DFT results

orthorhombic Th₃As₅S [Pmmn], (001) facet by r2SCAN meta-GGA (remark: on (001), with the saddle 0.15 eV below the gas) => barrier to splitting gaseous H2O in r2SCAN 0.00 eV
tetragonal TaW₂Pd [P4₂/mmc], (112) facet by r2SCAN meta-GGA (remark: on (112), with the saddle 0.84 eV below the gas) => barrier to splitting gaseous H2O in r2SCAN 0.00 eV
Nb3C2As [P63/mmc], (0001) surface by r2SCAN meta-GGA (remark: on (0001), with the saddle 0.53 eV below the gas) => barrier to splitting gaseous H2O in r2SCAN 0.00 eV
rhombohedral Al₂BiSb [R3m], (112̄0) facet by r2SCAN meta-GGA (remark: on (11−20), with the saddle 0.28 eV below the gas) => barrier to splitting gaseous H2O in r2SCAN 0.00 eV
Co2P [Pnma], (210) surface by r2SCAN meta-GGA (remark: on (210), nearest to Co) => barrier to splitting gaseous H2O in r2SCAN 0.48 eV, barrier to splitting adsorbed H2O in r2SCAN 0.97 eV, transition-state energy for splitting H2O in r2SCAN 0.48 eV, energy of H2O's fragments side by side in r2SCAN -0.39 eV
monoclinic Ni₅Pt₁₀CuZn₃Al [Pm], (113̄) facet by r2SCAN meta-GGA (remark: on the first side of (11−3), with the saddle 0.14 eV below the gas) => barrier to splitting gaseous H2O in r2SCAN 0.00 eV
TcCu48Ge7 [Pmm2], (001) surface by r2SCAN meta-GGA (remark: on the TcCu4Ge2 side of (001), next to Tc) => barrier to splitting gaseous H2O in r2SCAN 0.58 eV, barrier to splitting adsorbed H2O in r2SCAN 1.04 eV, transition-state energy for splitting H2O in r2SCAN 0.58 eV
MgRh2IrGaGe [Pnma], (001) surface by r2SCAN meta-GGA (remark: on (001), with the saddle 0.20 eV below the gas) => barrier to splitting gaseous H2O in r2SCAN 0.00 eV
hexagonal lanthanum oxide, (011̄1) facet by r2SCAN meta-GGA (remark: on (01−11), with the saddle 0.72 eV below the gas) => barrier to splitting gaseous H2O in r2SCAN 0.00 eV
Pt3Al [P4/mbm], (101) surface by r2SCAN meta-GGA (remark: on (101), with the saddle 0.26 eV below the gas) => barrier to splitting gaseous H2O in r2SCAN 0.00 eV
tetragonal Zn₃In₃As₄Te₂ [P4̄m2], (116) facet by r2SCAN meta-GGA (remark: on (116), O next to In, H to As) => barrier to splitting gaseous H2O in r2SCAN 0.17 eV, barrier to splitting adsorbed H2O in r2SCAN 0.93 eV, transition-state energy for splitting H2O in r2SCAN 0.17 eV, energy of H2O's fragments side by side in r2SCAN -0.21 eV
tetragonal Ir₃Si [I4/mcm], (101) facet by r2SCAN meta-GGA (remark: on (101), next to Ir) => barrier to splitting gaseous H2O in r2SCAN 0.16 eV, barrier to splitting adsorbed H2O in r2SCAN 0.80 eV, transition-state energy for splitting H2O in r2SCAN 0.16 eV, energy of H2O's fragments side by side in r2SCAN -0.50 eV
tetragonal W₃Al [P4/nmm], (001) facet by r2SCAN meta-GGA (remark: on (001), with the saddle 0.06 eV below the gas) => barrier to splitting gaseous H2O in r2SCAN 0.00 eV
tetragonal TaNi₆Te₂ [I4mm], (001) facet by r2SCAN meta-GGA (remark: on the NiTe side of (001), next to Ni) => barrier to splitting gaseous H2O in r2SCAN 1.21 eV, barrier to splitting adsorbed H2O in r2SCAN 1.50 eV, transition-state energy for splitting H2O in r2SCAN 1.21 eV, energy of H2O's fragments side by side in r2SCAN 0.40 eV
MgPt3TlSb [P63/mmc], (0001) surface by r2SCAN meta-GGA (remark: on the MgSb side of (0001), nearest to Mg and Sb) => barrier to splitting gaseous H2O in r2SCAN 0.11 eV, barrier to splitting adsorbed H2O in r2SCAN 1.02 eV, transition-state energy for splitting H2O in r2SCAN 0.11 eV
tetragonal NbRh₅Se [P4/mmm], (001) facet by r2SCAN meta-GGA (remark: on (001), next to Rh) => barrier to splitting gaseous H2O in r2SCAN 0.21 eV, barrier to splitting adsorbed H2O in r2SCAN 0.56 eV, transition-state energy for splitting H2O in r2SCAN 0.21 eV, energy of H2O's fragments side by side in r2SCAN -0.51 eV